First-principles data

Crystal  Case  Method  Remark  Mean length of the stretching bonds [Å]
α-cristobalite SiO2(101) with 4.9 single silanols per nm²  band of the antisymmetric C-H stretch of CH2 bonded to two C (one mode per cell) at the reacting site after the step O-H* + Ru(EtCp)(dmpd) → O-Ru(EtCp)* + Hdmpd (dmpd = 2,4-dimethylpentadienyl), 1.6 nm² cell  GGA-PBEsol  the product may have lower forms  1.107